Computed values

Compound	Case	Functional	Bond angle ∠(F–C–H) [°]
gaseous CHF2Br⁺	doublet, cation of: bromodifluoromethane	ωB97X-D3(BJ)	118
gaseous CHFCl2	name: dichlorofluoromethane	ωB97X-D3(BJ)	109
gaseous CHF2Cl⁺	doublet, cation of: chlorodifluoromethane	ωB97X-D3(BJ)	120